DFT results

PBEsol gives neutral Mn on the Zr site (Mn_Zr) in rhombohedral ZrV2MnO6 [R3] (supercell size: 40 atoms) a cell spin magnetic moment of 1 μB and a largest single-site spin moment (m_max) of 4.063 μB.
PBEsol+SOC predicts that a neutral Hf vacancy (V_Hf) (site 1 of 4) in a sheet of ordered Hf0.8Ti0.2S0.2Se1.8 (supercell size: 30 atoms) (remark: doubtful: the moment doesn't fit the electron count, so bands are partly filled on this k-mesh) has a cell spin magnetic moment of 0.661 μB, a largest single-site spin moment (m_max) of 0.300 μB and a largest magnitude of the atomic orbital moment μ_L of 0.010 μB.
mTASK predicts that a neutral Te vacancy (V_Te) (site 1 of 4) in monoclinic ordered W0.25Mo0.75STe [Cm] (supercell size: 24 atoms) (remark: doubtful) has a cell spin magnetic moment of 0.126 μB and a largest single-site spin moment (m_max) of 0.543 μB.
SCAN gives Bi at the Te position (Bi_Te) in trigonal Ag2KFrTe2 [P-3m1] (on 1 of 8 sublattice sites) (remark: doubtful: the moment doesn't fit the electron count, so bands are partly filled on this k-mesh) a cell spin magnetic moment of 0.537 μB and a largest single-site spin moment (m_max) of 0.113 μB.
r2SCAN predicts that Pb at the Y position (Pb_Y) (site 1 of 2) in cubic Y2O3 [Ia-3] (on 1 of 16 sublattice sites) has a cell spin magnetic moment of 1 μB and a largest single-site spin moment (m_max) of 0.202 μB.
r2SCAN+rVV10 gives Cd substituting for Cr in Na3CrH6 [R-3] (1 in 7) a cell spin magnetic moment of 17 μB and a largest single-site spin moment (m_max) of 2.286 μB.
r2SCAN predicts that O at the F position (O_F) in tetragonal RaFAt [P4/nmm] (on 1 of 8 sublattice sites) has a cell spin magnetic moment of 1 μB and a largest single-site spin moment (m_max) of 0.759 μB.
PBEsol predicts that neutral Ta on the Al site (Ta_Al) (site 1 of 2) in monoclinic ordered AlTa0.5Nb0.5O4 [C2] (supercell size: 24 atoms) (remark: doubtful) has a cell spin magnetic moment of 0.500 μB and a largest single-site spin moment (m_max) of 0.396 μB.
MS0 predicts that N at the O position (N_O) (site 3 of 4) in rhombohedral CrLi2O4 [R-3] (on 1 of 24 sublattice sites) has a cell spin magnetic moment of 1 μB and a largest single-site spin moment (m_max) of 0.514 μB.
r2SCAN+D3(BJ) predicts that a neutral native O interstitial (O_i) in triclinic V2OF4 [P-1] (supercell size: 28 atoms) has a cell spin magnetic moment of 14 μB and a largest single-site spin moment (m_max) of 1.681 μB.
WC gives a neutral Mn-on-Zn antisite in ZnMnSiO5 [P-1] (32-atom cell) (remark: not the ground state) a cell spin magnetic moment of 17 μB and a largest single-site spin moment (m_max) of 4.467 μB.
PBEsol predicts that Mg at the Ti position (Mg_Ti) in orthorhombic TiBaO3 (on 1 of 8 sublattice sites) (remark: doubtful) has a cell spin magnetic moment of 0.236 μB and a largest single-site spin moment (m_max) of 0.019 μB.